{"compound": "H-atom loss on electron ionization of gaseous V(O)H2 (products: V(O)H⁺ + H + 2 e⁻)", "method": "CCSD(T)//ωB97X-D3(BJ)", "remark": "not checked against measurements; some of this molecule's thresholds have a large triples correction", "thermodynamic threshold (T = 0 K) [eV]": 10.58}
{"compound": "rutile TiO2–ZrO2 with (001) superlattice ordering", "system": "5 and 1 cation planes in turn, stress-free, space group Cmcm, the ideal rutile cell's axes a ≤ b, single domain at 0 K and fixed strain", "method": "PBEsol", "remark": "the same calculation in r2SCAN+rVV10 missed its lab check; the rutile cell can't hold a distortion that may lower it; a very soft mode makes the permittivity uncertain normal to the layers; functionals disagree over twofold along one direction; undoped rutile TiO2 comes out much too soft", "isotropic average of the static dielectric tensor": 600, "static dielectric constant along the stacking direction": 1590, "total (electronic + ionic) dielectric constant along a": 110, "b-axis static k value": 110, "total (ionic + electronic) dielectric constant in the c direction": 1590}
{"compound": "missing O atom near the interface of amorphous Al2O3 with amorphous InGaZnO4", "system": "1.6 Å into the amorphous InGaZnO4 from interface 2, at a site bonded to 2 In + 2 Zn, Fermi level at the VBM of amorphous InGaZnO4, against O2 molecules", "method": "HSE06", "remark": "one site in one model; not checked against measurements", "formation energy of the defect with charge q = 0 [eV]": 3.58}
{"compound": "rutile SnO2", "space_group": "P42/mnm", "system": "tin–oxygen divacancy (v(Sn)–v(O)), charge -1, spin 1/2, about C1 symmetry, nucleus: Sn with 6 O at 2.06 to 2.09 Å, 3.58 Å from the atom with the most spin", "method": "PBEsol on HSE06 geometries", "remark": "the isotropic part lacks core polarization", "isotropic ¹¹⁹Sn hyperfine coupling constant A_iso [MHz]": 36.1, "anisotropic part (A∥ − a)/2 of the ¹¹⁹Sn hyperfine interaction [MHz]": -0.84}
{"compound": "uncovered (0001) face of ruthenium", "system": "surface Ru atom (bonded to 9 Ru, and to C and Ru of the adsorbate; 0.2 Å above the adsorbate-free surface's top heavy atom; one of 2 alike) beside reacted RuCpEt(CO)2 (split into C8H10ORu (on Ru) and CO (on Ru)), coverage 0.99 per nm²", "method": "RPBE ΔSCF on r²SCAN+rVV10 geometries", "remark": "its lab check passed, but had no case like this; other products may be lower", "Ru 3d5/2 binding energy (referenced to the Fermi level, calibrated to one measured line) [eV]": 279.74, "ruthenium 3d5/2 core-electron binding energy shift (ΔCEBE) from the same level in the substrate [eV]": -0.25}
{"compound": "fluorinated β-Ga2O3(010), with 2.9 terminal F and 8.7 bridging F per nm²", "method": "PBEsol ΔSCF on r²SCAN+rVV10 geometries", "remark": "its lab check passed, but had no case like this; the surface is metastable, as it has a lower form", "O 1s core ionization energy at an interior site around 5 Å deep (from the vacuum level, calibrated to one experimental peak) [eV]": 537.90}
{"compound": "single interstitial Ag atom in a-SiO2", "system": "charge +1, mean over cells", "method": "DD-PBE0 on r²SCAN geometries", "remark": "the same calculation in r2SCAN missed its lab check; a learned potential made the glass", "migration barrier over 10 Å from the lowest-energy site [eV]": 0.55}
{"compound": "amorphous In-Ga-Zn-O (In:Ga:Zn = 5:1:3)", "system": "O atom (bonded to 3 In and 1 Zn; 2.77 Å from the defect) (the 2nd highest in coupling of 3 such) at interstitial H (charge -1; as H on metal; nearest metals In at 2.0 Å, In at 2.0 Å, Zn at 2.4 Å, Zn at 2.8 Å and In at 3.6 Å)", "method": "LAK on r²SCAN geometries", "remark": "such values missed their lab check; a learned potential made the glass; usually not the lowest form at this charge", "¹⁷O QCC (C_Q) [MHz]": 2.37}
{"compound": "LiNbO3", "space_group": "R3c", "system": "LiNbO3-type structure, in biaxial tension in (0001), equal strains in the plane, free along its normal", "method": "HSE06 on r²SCAN geometries", "remark": "past the first instability in r2SCAN; on a coarse k-mesh that may miss the band edges", "band-gap energy at the highest point of the r2SCAN stress–strain curve [eV]": 4.61}
{"compound": "RuAl", "space_group": "Pm-3m", "system": "step along [011] on the Al-ended (100) surface, unreconstructed, one layer high, from the vicinal (5 -1 1) surface with terraces 10.5 Å wide, third lowest-energy edge termination in PBEsol at midway chemical potentials, whose least coordinated atom is Al with 7 neighbours, with 1 fewer Al atom per period than the crystal and its terraces would have", "method": "LDA on rescaled PBEsol geometries", "remark": "such dipoles came out smaller than the few measured ones", "step dipole moment per repeat unit (positive when it reduces the work function) [D]": -0.925}
{"compound": "RhSi", "space_group": "Pnma", "system": "bound B–vacancy pair, with the vacancy on the Rh site,, B next to 3 Si and 2 Rh", "method": "RPBE on rescaled r²SCAN geometries", "remark": "not checked against measurements", "binding energy E_b between the vacancy and the B interstitial (zero-point vibrations omitted, positive if binding is favourable) [eV]": 0.53, "trapping energy of interstitial boron at the vacancy (positive if trapping is favourable, including r2SCAN zero-point energy) [eV]": 0.53}
{"compound": "interstitial C in the Pd(100) subsurface", "system": "1.6 C atoms/nm², most stable site 2.15 to 4.3 Å deep", "method": "rev-vdW-DF2", "remark": "this method missed its lab check on pure metals", "absorption energy (C referenced to gas-phase CH4 − 2 H2, negative = exothermic) [eV]": 1.48, "ΔE relative to on-surface C [eV]": 0.72}
{"compound": "wurtzite AlN with 8.33% Ca and 8.33% Si on the cation sublattice", "system": "stress-free, one quasi-random Al40Ca4Si4N48 cell", "method": "LDA", "basal-plane static dielectric constant at fixed strain": 8.71, "clamped static relative permittivity along the c axis": 10.41}
{"compound": "vitreous AlN", "system": "reaction Al-N + HBr → Al-Br + H-N of one molecule with one Al-N bond, at one 1.84 Å bond picked for a low transition state and for a low product, with the attacked Al bonded to 4 N, and the leaving N to 3 Al at angles of 104° and 120° to the bond", "method": "r²SCAN+rVV10", "remark": "this method missed its lab check on reaction energies; a learned potential made the glass; other bonds change too; the search is unsure in glasses with a metal; the molecule falls apart with no barrier; the attacked bond doesn't fully break", "ΔG of reaction at 25 °C, 1 bar per gas [eV]": -0.13, "ΔG of reaction at 400 °C, 1 bar per gas [eV]": 0.51, "ΔG of reaction at 900 °C, 1 bar per gas [eV]": 1.35}
{"compound": "free pair of neutral titanium and rhenium atoms", "system": "lowest electronic state found, relative to the separate atoms", "method": "scalar-relativistic PBE0", "remark": "not checked against measurements; lacks spin-orbit coupling, which matters here", "interaction energy at a separation of 1 Å [eV]": 125.5, "interaction energy at a separation of 1.1 Å [eV]": 73.38, "interaction energy at a separation of 1.2 Å [eV]": 41.73, "interaction energy at a separation of 1.3 Å [eV]": 22.38, "interaction energy at a separation of 1.4 Å [eV]": 10.82, "interaction energy at a separation of 1.5 Å [eV]": 4.247}
{"compound": "the gas-phase dissociative electron attachment e⁻ + Rh(NMe2) → Rh + NMe2⁻", "method": "r²SCAN-D4//ωB97X-D3(BJ)", "remark": "not checked against measurements; a ground state's spin is unsure; an atom's spin-orbit lowering may be too small", "thermodynamic threshold (T = 0 K) [eV]": 1.84}
{"compound": "alpha-Al2O3", "system": "missing Al atom (v(Al)), charge -2, spin 1/2, about C1 symmetry, nucleus: O with 4 Al at 1.86 to 2.04 Å, 2.5 Å from the atom with the most spin", "method": "DD-PBE0 on HSE06 geometries", "remark": "the sign means little, as η is near 1", "C_Q(¹⁷O) [MHz]": -1.05}
{"compound": "the gas-phase reaction SF2 → SF + F", "method": "ωB97M-V//PBE0-D3(BJ)", "remark": "not checked against measurements", "bond-breaking enthalpy at 298 K [kJ mol⁻¹]": 379.0, "reaction Gibbs energy, Δ_rG, at T = 298 K and p = 1 bar [kJ mol⁻¹]": 341, "reaction Gibbs energy, Δ_rG, at T = 500 K and p = 1 bar [kJ mol⁻¹]": 315, "reaction Gibbs energy, Δ_rG, at T = 700 K and p = 1 bar [kJ mol⁻¹]": 289}
{"compound": "Rh(cyclo[CH2CHCHCHCHCH])/Rh(111)", "method": "rev-vdW-DF2", "q_Bader(ads) [e]": -0.01, "work-function difference between the surface with and without the adsorbate, one adsorbate per 1.01 nm² [eV]": -1.11, "highest harmonic vibrational frequency of the adsorbate [cm⁻¹]": 3031}
{"compound": "amorphous In-Ga mixed oxide with a molar In-to-Ga ratio of 3:1", "system": "In atom (neighbours O at 2.15, 2.22, 2.25, 2.26, 2.28 and 2.31 Å; nearest metal In at 3.31 Å; 4.7 Å from the defect) at an O vacancy (charge +1; the missing O was bonded to 3 In and 1 Ga; nearest metals Ga at 1.9 Å, In at 2.1 Å, In at 2.4 Å, In at 2.5 Å and In at 3.7 Å)", "method": "r²SCAN", "remark": "a learned potential made the glass; this form is never the stable one in HSE06", "s contribution to the local spin moment in the PAW sphere [electrons]": 0.004, "p-electron spin moment of the atom within its PAW sphere [electrons]": 0.003, "atomic d spin population ρ_d within the PAW radius [electrons]": 0.002}
{"compound": "free pair of neutral arsenic and silver atoms", "system": "lowest electronic state found, classical scattering by the repulsive part of the potential, by centre-of-mass energy", "method": "scalar-relativistic ωB97M-V", "remark": "not checked against measurements", "elastic momentum-transfer cross section Q_m at 100 eV [Å²]": 4.48, "elastic momentum-transfer cross section Q_m at 300 eV [Å²]": 2.91, "elastic momentum-transfer cross section Q_m at 1000 eV [Å²]": 1.60, "elastic momentum-transfer cross section Q_m at 3000 eV [Å²]": 0.841}
{"compound": "amorphous In-Ga-Zn-O (In:Ga:Zn = 2:1:1)", "system": "Ga atom (bonded to 4 O at 1.79 to 1.88 Å), defect-free, quenched sample 5", "method": "HSE06 on r²SCAN geometries", "remark": "such values missed their lab check; a learned potential made the glass", "nuclear quadrupole coupling constant C_Q of ⁷¹Ga [MHz]": -15.1}
{"compound": "fluorinated monoclinic HfO2(-111), with 18.3 F per nm²", "system": "surface Hf atom (bonded to 3 O and 4 F, and to O of the adsorbate; 2.2 Å below the adsorbate-free surface's top heavy atom) beside intact adsorbed Mo(CO)6, coverage 0.76 per nm²", "method": "PBEsol ΔSCF on r²SCAN+rVV10 geometries", "remark": "its lab check passed, but had no case like this; the surface is metastable, as it has a lower form; a bond of the surface opens; less sure, as electrons probably drifted into a level that the hole pulls down; less sure for a transition metal in a compound", "hafnium 4f7/2 core-electron binding energy shift (ΔCEBE) from the same level in the substrate [eV]": 0.92}
{"compound": "amorphous In-Zn mixed oxide with a molar In-to-Zn ratio of 1:5", "system": "O atom (bonded to 2 In and 2 Zn; 3.46 Å from the defect) at an O vacancy (charge 0; the missing O was bonded to 3 In; nearest metals In at 1.8 Å, In at 1.9 Å, In at 2.3 Å, Zn at 3.1 Å and Zn at 3.2 Å)", "method": "HSE06 on r²SCAN geometries", "remark": "such values missed their lab check; a learned potential made the glass", "¹⁷O QCC (C_Q) [MHz]": -2.84}